First-principles data

DFT (PBEsol) gives the band of the symmetric O-H stretch of hydrogen-bonded OH2 bonded to La (one mode per cell) at the reacting site before the step La-O-H* + HfCl4 → La-O-HfCl3* + HCl (earlier: LaCp3 binds at O-H and loses Cp as CpH, then H2O replaces the grafted group's Cp with OH, releasing CpH (twice)) on hydroxylated (101) face of α-cristobalite SiO2 with 4.9 OH nm⁻² present as single silanols (A_cell = 1.6 nm²) (remark: not checked against measurements; other bonds also changed, which the equation doesn't show) an infrared intensity per cell for polarization perpendicular to the surface of 91 km/mol.